gas-phase dissociative ionization e⁻ + Rh(iPr-amd) → Rh + iPr-amd⁺ (rearranged) + 2 e⁻, iPr-amd: N,N'-diisopropylacetamidinato by B2GP-PLYP-D3(BJ)//ωB97X-D3(BJ) (remark: not checked against measurements; a ground state's spin is unsure; an atom's spin-orbit lowering may be too small) → thermodynamic threshold (T = 0 K) 8.54 eV
dissociative (e,2e) reaction of gas-phase AlS yielding Al⁺ and atomic S by PBE0-D3(BJ)//ωB97X-D3(BJ) (remark: not checked against measurements) → thermodynamic threshold (T = 0 K) 10.28 eV
hafnium-doped wurtzite GaN (18.8% of the cation sites) with 6.25% compensating cation vacancies, stress-free, one quasi-random Ga36Hf9N48 cell, uniform polarization reversal through the layered hexagonal structure by DFT (r2SCAN) (remark: not checked against measurements) → ΔEsw (switching barrier) 245.4 meV per formula unit, energy of the polarization-reversed state with respect to the starting state, for a fixed dopant arrangement -3.9 meV per formula unit, switched charge density along c divided by two (Ps) 109.8 μC/cm2
gaseous Ta(OH)2, name: dihydroxotantalum by PBE0-D3(BJ)//ωB97X-D3(BJ) (remark: a ground state's spin is unsure) → E_elec(S = 3/2) − E_elec(S = 1/2) -0.06 eV
gaseous PtO, name: platinum monoxide by ωB97M-V//ωB97X-D3(BJ) (remark: not checked against measurements) → ionization energy without geometry relaxation 9.63 eV
gas-phase dissociative electron attachment e⁻ + Ni(CO)3(OH2) → Ni(CO)2(OH2)⁻ (as loosely held pieces) + CO by PBE0-D3(BJ)//ωB97X-D3(BJ) (remark: not checked against measurements; the double hybrid and the other functionals disagree) → thermodynamic threshold (T = 0 K) 0.52 eV
Rh(CH3C(CH2)CH3)F5 adsorbed on Al/Rh-terminated RhAl(110) by rev-vdW-DF2 (remark: this method missed its lab check; some starts fell apart, so it may be short-lived) → formation energy ΔEf with respect to solid rhodium and gaseous CH₄, HF and H₂ 2.68 eV
reaction Ti(Cp)* + H* → Ti* + CpH* on Si-terminated C54-TiSi2(111) by r2SCAN+rVV10//rev-vdW-DF2 (remark: the same calculation in rev-vdW-DF2 missed its lab check; only an estimate, as no saddle converged) → transition-state energy relative to the separately adsorbed reactants 2.65 eV
hydrogen-covered germanium (111) surface, reaction SiH3(g) + H* → SiH4(g) (abstraction by a radical) at a surface Ge atom, 1.25 nm² cell by rev-vdW-DF2//r2SCAN+rVV10 (remark: r2SCAN+rVV10 missed its lab check on barriers; its electronic state is in doubt; no saddle was found; the barrier from the intact adsorbed state is unknown) → effective energy barrier including the desorption step (largest climb from any state to any later state) 0.15 eV
anatase TiO₂:Sc,Ta (1 Sc and 1 Ta at Ti sites, 8-formula-unit cell), lowest arrangement found, stress-free, space group P-42m, the ideal anatase cell's axes a ≤ b by r2SCAN+rVV10 (remark: not checked against measurements) → unit-cell edge length a 3.811 Å, cell parameter along the b axis 3.811 Å, unit-cell dimension c 9.705 Å, Vf.u. 35.24 Å^3
Al replacing Si at the coincidence-lattice interface between Si-terminated CoSi₂(111) and Ta-terminated TaN(0001) in the WC structure, substituting on the most compressed Si site, one solute atom per 0.86 nm², matched at 7:12 surface cells, rotated by 10.9°, TaN strained by -2.2% and -2.2% by DFT (r2SCAN) (remark: not checked against measurements; an idealized interface, with no sites tried inside the TaN) → E_seg vs. substitutional solute in bulk CoSi₂ (E_seg < 0: segregation favored) 0.37 eV
B at the Rh(111)/TaN(0001) coincidence interface with N-terminated WC-type TaN, substituting for Rh 1.9 Å from the interface plane, one solute atom per 1.00 nm², matched at 16:13 surface cells, rotated by 13.9°, TaN strained by 1.5% and 1.5% by DFT (r2SCAN) (remark: not checked against measurements; an idealized interface, with no sites tried inside the TaN; the solute relaxes over 1 Å off that site) → segregation energy with respect to the interstitial solute in bulk Rh (negative if bound) -0.24 eV
amorphous InGaZnO_x (In/Ga/Zn molar ratio 2/1/1), O atom (bonded to 1 In, 1 Ga and 1 Zn; 1.77 Å from the defect) at interstitial H (charge -1; as a hydroxyl; nearest metals Zn at 2.4 Å, Zn at 2.5 Å, In at 2.6 Å, In at 2.8 Å and In at 3.0 Å) by DFT (r2SCAN) (remark: not checked against measurements; a learned potential made the glass; metals trap two of the electrons, and in HSE06 such forms are almost never as stable as charge +1; without the cell's charged background, about 0.2 eV higher per unit of positive charge; with the core hole its sign may differ) → O 1s binding energy shift in the initial-state approximation, relative to the O mean in the pristine film 0.08 eV, initial-state contribution to the O 1s binding energy shift, referenced to the same atom with no defect present 0.15 eV
RbAu₃Ga₂ [Pnma], r2SCAN structure, axes b < c < a by LAK → ballistic-limit conductance per cross-sectional area, current crossing the (111) plane 0.266 ×10¹⁵ S/m²
gas-phase reaction Pd(hfac)2 + H2O → Pd(OH)(hfac) + Hhfac, hfac: hexafluoroacetylacetonato by r2SCAN-D4//PBE0-D3(BJ) (remark: not checked against measurements) → 298 K reaction enthalpy 192.9 kJ/mol
neutral O atom interacting with a neutral Ca atom in vacuum, lowest electronic state found, classical scattering by the repulsive part of the potential, by centre-of-mass energy by scalar-relativistic MP2 (remark: not checked against measurements; less sure, as one determinant describes the pair poorly) → momentum transfer cross-section σmt at a collision energy of 100 eV 2.07 Å², momentum transfer cross-section σmt at a collision energy of 300 eV 1.22 Å², momentum transfer cross-section σmt at a collision energy of 1000 eV 0.560 Å², momentum transfer cross-section σmt at a collision energy of 3000 eV 0.223 Å²